Computed values

With LDA, we obtain for Ge2Bi2Te5 [Cm, #8] (remark: doubtful: the k-points may have missed a band edge, or a crossing of bands) a calculated E_gap of 0.16 eV. Calculations on HfZrTi2O8 [Cmm2, #35] with GW (G0W0 from PBEsol) yield a calculated E_gap of 3.90 eV. Calculations on YSc4GaN6 [Cm, #8] (in the YSc4InN6 lattice) with GGA-PBEsol yield a calculated E_gap of 0.27 eV. Calculations on Cd5S3SeTe [Imm2, #44] with HSE03 yield a calculated E_gap of 1.19 eV.